Computed values

Calculations on Ir2Ac4Se in R-3m, rhombohedral with r2SCAN+rVV10 yield a plasmonic figure of merit −ε′/ε″ at 633 nm of 0.18, a solar energy absorption of an opaque layer of 51 %, a visible light transmittance of a 10 nm film of 46 %, a width of the photon-energy range with hyperbolic dispersion of 0.00 eV and a ⟨ε2^inter⟩ (800–2500 nm) of 33.

Calculations on Pb2As2Po5 in P-3m1, trigonal with r2SCAN+rVV10 yield a plasmonic figure of merit −ε′/ε″ at 633 nm of 1.6, a solar energy absorption of an opaque layer of 18 %, a visible light transmittance of a 10 nm film of 13 %, a width of the photon-energy range with hyperbolic dispersion of 0.00 eV and a ⟨ε2^inter⟩ (800–2500 nm) of 104.

Calculations on GaMgNd in P-62m, hexagonal with r²SCAN yield a plasmonic figure of merit −ε′/ε″ at 633 nm of 0.09, a solar energy absorption of an opaque layer of 41 %, a visible light transmittance of a 10 nm film of 19 %, a width of the photon-energy range with hyperbolic dispersion of 0.00 eV and a ⟨ε2^inter⟩ (800–2500 nm) of 37.

With r²SCAN, we obtain for Ni5Tb2C3 in P4/mbm, tetragonal a plasmonic figure of merit −ε′/ε″ at 633 nm of 0.21, a solar energy absorption of an opaque layer of 49 %, a visible light transmittance of a 10 nm film of 37 %, a width of the photon-energy range with hyperbolic dispersion of 0.00 eV and a ⟨ε2^inter⟩ (800–2500 nm) of 33.